Simulation summary

Within DFT-PBEsol, BAlN2 [C2] (remark: without LO-TO splitting) is found to have a top zone-centre optical mode of 1301 cm-1.

Within PET-MAD-S 1.6 (machine-learned potential), Ir2Au2Ga3Al3 [Pm] (+0.8% uniaxial strain along [001]) is found to have an E<sub>strained</sub> − E<sub>unstrained</sub> of 0.541 meV/atom and an axial stress under uniaxial loading (tensile positive) of 1.317 GPa.

YSc2AlN4 [Cm] (-1.5% biaxial strain in the (100) plane) was studied in DFT-PBEsol, where its computed band gap E<sub>g</sub> equals 0.22 eV.

monoclinic Ni<sub>2</sub>CoRuSi<sub>8</sub> [Cm] (sheared by +3.6% between the [100] and [010] axes) was studied in DFT-PBE, where its computed band gap E<sub>g</sub> equals 0.00 eV.